DFT results

HSE06 run on O vacancy with 2 N in place of 2 O beside it near the interface of amorphous Al2O3 on amorphous InGaZnO4, 5.1 angstroms inside the Al2O3 (amorphous) from interface 1 (remark: one site in one model; shallow levels aren't counted; the defect moves or rebonds away from this site; includes a wider rearrangement of the stack) finished: stable charge with the Fermi level at the VBM of amorphous InGaZnO4 = 4 e, stable charge with the Fermi level at the CBM of amorphous InGaZnO4 = 0.00 e
HISS run on O vacancy with added H near the amorphous SiO2/amorphous InGaZnO4 interface, 2.2 angstroms inside the InGaZnO4 (amorphous) from interface 1 (remark: one site in one model; shallow levels aren't counted; the passivant doesn't stay bonded at the defect; includes a wider rearrangement of the stack; its depth differs with its charge) finished: stable charge with the Fermi level at the VBM of amorphous InGaZnO4 = 3 e, stable charge with the Fermi level at the CBM of amorphous InGaZnO4 = 1 e